DFT results

Calculations on an F atom (in F5Mo; bonded to Mo; one of 3 alike) of reacted MoF6 (split into F5Mo (on Hf and O) and F (on Hf)) on bare monoclinic-phase HfO2 (-111) substrate (surface coverage 0.76 nm⁻²) with r2SCAN ΔSCF on r2SCAN+rVV10 geometries (remark: its lab check passed, but had no case like this; other products may be lower; less sure, as electrons probably drifted into a level that the hole pulls down) yield a binding energy E_b of the fluorine 1s level with respect to the vacuum level of the surface without adsorbates (calibrated to one measured line) of 690.33 eV.

With PBEsol ΔSCF on r2SCAN+rVV10 geometries, we obtain for an F atom (in C4F6; bonded to C; F-C 1.30 Å; one of 2 alike) of reacted octafluorocyclobutane (split into C4F6 (on Ti) and 2 × F (on Ti)) on bare TiN(100) (coverage 0.86 per nm²) (remark: its lab check passed, but had no case like this; other products may be lower; a charge-transfer final state, so the main line may lie higher) a F 1s binding energy (referenced to the Fermi level, calibrated to one measured line) of 689.08 eV.

Calculations on an F atom (bonded to C; F-C 1.33 Å; one of 3 alike) of intact adsorbed hexafluorobutadiene on clean (0001) face of Al2O3 in the alpha phase (surface coverage 0.73 nm⁻²) with HSE06 ΔSCF on r2SCAN+rVV10 geometries (remark: its lab check passed, but had no case like this) yield a binding energy E_b of the fluorine 1s level with respect to the vacuum level of the surface without adsorbates (calibrated to one measured line) of 692.27 eV.

Calculations on an F atom (bonded to Hf; one of 4 alike) of intact adsorbed HfF4 on amorphous SiO2 surface at a coverage of 4.1 OH per nm² (surface coverage 0.69 nm⁻²) with r2SCAN ΔSCF on r2SCAN+rVV10 geometries (remark: its lab check passed, but had no case like this; one small patch, and a learned potential made the glass; the surface is metastable, as it has a lower form) yield a binding energy E_b of the fluorine 1s level with respect to the vacuum level of the surface without adsorbates (calibrated to one measured line) of 690.57 eV.

Calculations on an F atom (bonded to C; F-C 1.35 Å; one of 2 alike) of intact adsorbed hexafluorobutadiene on bare C54-TiSi2(001) (coverage 0.64 per nm²) with RPBE ΔSCF on r2SCAN+rVV10 geometries (remark: its lab check passed, but had no case like this; the thin slab distorts; the surface is metastable, as it has a lower form; at best metastable, as a reacted form is lower) yield a F 1s binding energy (referenced to the Fermi level, calibrated to one measured line) of 687.10 eV.

With HSE06 ΔSCF on r2SCAN+rVV10 geometries, we obtain for an F atom (in a molecule with no bond to the surface; bonded to C; one of 3 alike) of intact adsorbed CHF3 on bare amorphous InGaZnO4 (coverage 0.86 per nm²) (remark: its lab check passed, but had no case like this; one small patch, and a learned potential made the glass) a binding energy E_b of the fluorine 1s level with respect to the vacuum level of the surface without adsorbates (calibrated to one measured line) of 694.28 eV.

Calculations on an F atom (bonded to 2 Ru of the surface) of reacted CF2 (split into CF (on Ru) and F (on Ru)) on (0001) face of ruthenium with 25% of its hcp hollows filled by oxygen in a 2×2 superstructure (surface coverage 0.99 nm⁻²) with r2SCAN ΔSCF on r2SCAN+rVV10 geometries (remark: its lab check passed, but had no case like this; other products may be lower) yield a F 1s binding energy (referenced to the Fermi level, calibrated to one measured line) of 682.81 eV.

With PBEsol ΔSCF on r2SCAN+rVV10 geometries, we obtain for an F atom (bonded to Si of the surface; one of 3 alike) of reacted ClF3 (split into Cl (on Si) and 3 × F (on Si)) on chlorine-passivated Si(100)-2×1 surface with a single Cl on every dimer atom (surface coverage 0.85 nm⁻²) (remark: other products may be lower) a binding energy E_b of the fluorine 1s level with respect to the vacuum level of the surface without adsorbates (calibrated to one measured line) of 691.65 eV.

Calculations on an F atom (in F5Mo; bonded to Mo; 2.1 Å above the adsorbate-free surface's top heavy atom; one of 4 alike) of reacted MoF6 (split into F5H2MoN (with NH2 from the slab, with no bond to the surface) and F (on Si)) on β-Si3N4(0001) with 6.0 NH2 and 6.0 NH per nm² (coverage 0.67 per nm²) with PBEsol ΔSCF on r2SCAN+rVV10 geometries (remark: its lab check passed, but had no case like this; other products may be lower; less sure, as electrons probably drifted into a level that the hole pulls down) yield a binding energy E_b of the fluorine 1s level with respect to the vacuum level of the surface without adsorbates (calibrated to one measured line) of 688.91 eV.

Calculations on an F atom (bonded to Si, and to Al of the surface; one of 2 alike) of intact adsorbed SiF4 on bare RuAl(110) (coverage 1.00 per nm²) with RPBE ΔSCF on r2SCAN+rVV10 geometries (remark: its lab check passed, but had no case like this; partly dissociated, with a bond stretched by over 18%; at best metastable, as a reacted form is lower) yield a F 1s binding energy (referenced to the Fermi level, calibrated to one measured line) of 684.74 eV.

Calculations on an F atom (bonded to Si of the surface; one of 3 alike) of reacted ClF3 (split into Cl (on Si) and 3 × F (on Si)) on pristine (010) facet of Pnma NiSi (smallest lattice constant b) (surface coverage 0.89 nm⁻²) with RPBE ΔSCF on r2SCAN+rVV10 geometries (remark: its lab check passed, but had no case like this; the thin slab distorts; the surface is metastable, as it has a lower form; other products may be lower) yield a F 1s binding energy (referenced to the Fermi level, calibrated to one measured line) of 684.79 eV.

Calculations on an F atom (in F4W; bonded to W, and to Al of the surface; one of 2 alike) of reacted WF6 (split into F4W (on Al and N) and 2 × F (on Al)) on bare (10-10) face of AlN (surface coverage 1.08 nm⁻²) with HSE06 ΔSCF on r2SCAN+rVV10 geometries (remark: its lab check passed, but had no case like this; other products may be lower) yield a binding energy E_b of the fluorine 1s level with respect to the vacuum level of the surface without adsorbates (calibrated to one measured line) of 690.50 eV.